Calculated properties

| Formula | Case | Theory | Remark | Partial charge of the attacked selenium from Bader analysis [e] | QTAIM charge of the leaving Se atom [e] |
|---|---|---|---|---|---|
| amorphous As2Se3 | reaction Se-Se + H2 → Se-H + H-Se of one molecule with one Se-Se bond, at one 2.36 Å bond picked as typical, with the attacked Se bonded to 1 Se and 1 As, and the leaving Se to 1 Se and 1 As at an angle of 108° to the bond, before the molecule comes | r2SCAN+rVV10 | a learned potential made the glass | -0.19 | -0.17 |
| amorphous GeSe2 | reaction Se-Se + H2S → Se-SH + H-Se of one molecule with one Se-Se bond, at one 2.34 Å bond picked for a low transition state, with the attacked Se bonded to 1 Se and 1 Ge, and the leaving Se to 1 Se and 1 Ge at an angle of 102° to the bond, before the molecule comes | r2SCAN+rVV10 | a learned potential made the glass | -0.22 | -0.22 |